DFT results

DFT (r2SCAN) predicts that the B-doped a-Ti$_{0.50}$Si$_{0.50}$/Si contact (sample 22, dopant on Si site 2 in plane 4, with 4 Si neighbors) has a volume added by the dopant of -10.8 Å³, an energy left once the dopant is taken out of 0.00081 eV and a volume change left once the dopant is taken out, in size of 0.11 Å³.
DFT (r2SCAN) gives the Ga_Si defect with 2 Ge and 2 Si in its coordination shell at site 1 in plane 2 of the Si$_{0.5}$Ge$_{0.5}$/a-Ti$_{0.50}$(Si,Ge)0.50 junction (wide sample 7) a volume added by the dopant of 0.142 Å³, an energy left once the dopant is taken out of 0.0011 eV and a volume change left once the dopant is taken out, in size of 0.36 Å³.
DFT (r2SCAN) gives an amorphous Ti$_{0.62}$(Si,Ge)0.38 contact on Si$_{0.5}$Ge$_{0.5}$ (sample 4) with As next to 4 Ti, 2 Ge and 1 Si atoms at void site 1 of the film a volume added by the dopant of 9.74 Å³, an energy left once the dopant is taken out of 0.00026 eV and a volume change left once the dopant is taken out, in size of 0.023 Å³.